| formula | space group | theory | density of states within about 0.4 eV of the Fermi level [states/eV per atom] |
|---|---|---|---|
| CsW2O6 | Fd-3m | PBE | 0.505 |
| MoRu4NbC6 | #187 | PBEsol | 0.520 |